With WC, we obtain for hexagonal francium lutetium telluride (FrLuTe<sub>2</sub>) (space group P6<sub>3</sub>/mmc) a theoretical smallest direct gap of 1.538 eV. With hybrid DFT (HSE06), we obtain for Be2Mg2Se3Te (space group R3m) a theoretical smallest direct gap of 1.998 eV and a hole mass (harmonic mean over directions) of 0.404 m_e.